compound, space group, case, functional, remark, isotropic ¹⁹³Ir hyperfine coupling a [MHz]
rutile titanium dioxide, P42/mnm, "iridium at the titanium position (Ir(Ti)), charge +1, spin 1, about D2h symmetry, nucleus: Ir with 6 O at 1.91 to 1.97 Å, part of the defect and with the most spin", DD-PBE0 on HSE06 geometries, "transition-metal guests' couplings missed their lab check; much of the isotropic part may be the PAW potential's error; the PAW potential made test molecules' isotropic parts too large; the orbital term is left out, and may be large; the isotropic part lacks core polarization", -70.7
α-alumina, R-3c, "iridium at the aluminum position (Ir(Al)), charge +3, spin 3/2, about C3 symmetry, nucleus: Ir with 6 O at 1.87 to 1.94 Å, part of the defect and with the most spin", PBEsol on HSE06 geometries, "transition-metal guests' couplings missed their lab check; much of the isotropic part may be the PAW potential's error; the PAW potential made test molecules' isotropic parts too large; the orbital term is left out, and may be large; the isotropic part lacks core polarization", -44.4
wurtzite aluminum nitride, -, "iridium at the aluminum position (Ir(Al)), charge 0, spin 1, about C3v symmetry, nucleus: Ir with 4 N at 2.06 to 2.07 Å, part of the defect and with the most spin", PBEsol on HSE06 geometries, "transition-metal guests' couplings missed their lab check; much of the isotropic part may be the PAW potential's error; the PAW potential made test molecules' isotropic parts too large; the orbital term is left out, and may be large; the isotropic part lacks core polarization", -32.3